According to r2SCAN + spin-orbit coupling, C18H10CrO5 (#2) has a valence spin splitting of 0.00 meV, a valence spin splitting coefficient α of 0.00 eV Å, a conduction spin splitting of 0.00 meV and a conduction spin splitting coefficient α of 0.00 eV Å.
At the r2SCAN + spin-orbit coupling level, C10H8N4O3S (#4) shows a valence spin splitting of 0.00 meV and a conduction spin splitting of 0.00 meV.
At the r2SCAN + spin-orbit coupling level, CeRuH6 (#166) shows a valence spin splitting of 0.00 meV, a valence spin splitting coefficient α of 0.00 eV Å, a conduction spin splitting of 0.00 meV and a conduction spin splitting coefficient α of 0.00 eV Å.
At the r2SCAN + spin-orbit coupling level, Cs2NaBAs2 (#12) shows a valence spin splitting of 0.00 meV, a valence spin splitting coefficient α of 0.00 eV Å, a conduction spin splitting of 0.00 meV and a conduction spin splitting coefficient α of 0.00 eV Å.
At the r2SCAN + spin-orbit coupling level, K3BS3 (#14) shows a valence spin splitting of 0.00 meV, a valence spin splitting coefficient α of 0.00 eV Å, a conduction spin splitting of 0.00 meV and a conduction spin splitting coefficient α of 0.00 eV Å.
According to r2SCAN + spin-orbit coupling, Ba2SiTe2Se2 (#11) has a valence spin splitting of 0.00 meV, a valence spin splitting coefficient α of 0.00 eV Å, a conduction spin splitting of 0.00 meV and a conduction spin splitting coefficient α of 0.00 eV Å.
At the r2SCAN + spin-orbit coupling level, Pb2BrCl3 (#156) shows a valence spin splitting of 81 meV and a conduction spin splitting of 0.00 meV.
At the r2SCAN + spin-orbit coupling level, Sr7ZrSi6O21 (#148) shows a valence spin splitting of 0.00 meV, a valence spin splitting coefficient α of 0.00 eV Å, a conduction spin splitting of 0.00 meV and a conduction spin splitting coefficient α of 0.00 eV Å.
According to r2SCAN + spin-orbit coupling, SrY2TiN4 (Cmcm) has a valence spin splitting of 0.00 meV, a valence spin splitting coefficient α of 0.00 eV Å, a conduction spin splitting of 0.00 meV and a conduction spin splitting coefficient α of 0.00 eV Å.
At the r2SCAN + spin-orbit coupling level, TiSb(PO4)3 (#161) shows a valence spin splitting of 0.00 meV and a conduction spin splitting of 0.00 meV.
According to r2SCAN + spin-orbit coupling, ZnTiSiO5 (#9) has a valence spin splitting of 0.00 meV and a conduction spin splitting of 0.00 meV.
At the r2SCAN + spin-orbit coupling level, BiMg2RhO6 (#146) shows a valence spin splitting of 69 meV, a conduction spin splitting of 0.00 meV and a conduction spin splitting coefficient α of 0.14 eV Å.
According to r2SCAN + spin-orbit coupling, C16H19BrN2O2 (P21) has a valence spin splitting of 0.00 meV and a conduction spin splitting of 0.00 meV.
At the r2SCAN + spin-orbit coupling level, SrMgCdBr6 (#163) shows a valence spin splitting of 0.00 meV, a valence spin splitting coefficient α of 0.00 eV Å, a conduction spin splitting of 0.00 meV and a conduction spin splitting coefficient α of 0.00 eV Å.
At the r2SCAN + spin-orbit coupling level, C4H5N5O4 (#7) shows a valence spin splitting of 0.00 meV and a conduction spin splitting of 0.00 meV.
At the r2SCAN + spin-orbit coupling level, C16H13N3S2 (#4) shows a valence spin splitting of 0.00 meV and a conduction spin splitting of 0.00 meV.
According to r2SCAN + spin-orbit coupling, Li2CuCl3 (#44) has a valence spin splitting of 30 meV, a valence spin splitting coefficient α of 0.34 eV Å and a conduction spin splitting of 0.00 meV.
According to r2SCAN + spin-orbit coupling, Ag4(SO4)Te (#198) has a valence spin splitting of 60 meV and a conduction spin splitting of 0.00 meV.
According to r2SCAN + spin-orbit coupling, KBiSnI6 (#149) has a valence spin splitting of 68 meV, a valence spin splitting coefficient α of 0.37 eV Å, a conduction spin splitting of 35 meV and a conduction spin splitting coefficient α of 0.51 eV Å.
According to r2SCAN + spin-orbit coupling, C11H15LaO10 (#2) has a valence spin splitting of 0.00 meV, a valence spin splitting coefficient α of 0.00 eV Å, a conduction spin splitting of 0.00 meV and a conduction spin splitting coefficient α of 0.00 eV Å.
According to r2SCAN + spin-orbit coupling, Ca6Sb2AsP (P21/c) has a valence spin splitting of 0.00 meV, a valence spin splitting coefficient α of 0.00 eV Å, a conduction spin splitting of 0.00 meV and a conduction spin splitting coefficient α of 0.00 eV Å.
At the r2SCAN + spin-orbit coupling level, LaBiCl6 (#12) shows a valence spin splitting of 0.00 meV, a valence spin splitting coefficient α of 0.00 eV Å, a conduction spin splitting of 0.00 meV and a conduction spin splitting coefficient α of 0.00 eV Å.
At the r2SCAN + spin-orbit coupling level, Ca2GeS4 (#40) shows a valence spin splitting of 0.00 meV and a conduction spin splitting of 0.00 meV.
According to r2SCAN + spin-orbit coupling, CsCuS6 (#2) has a valence spin splitting of 0.00 meV, a valence spin splitting coefficient α of 0.00 eV Å, a conduction spin splitting of 0.00 meV and a conduction spin splitting coefficient α of 0.00 eV Å.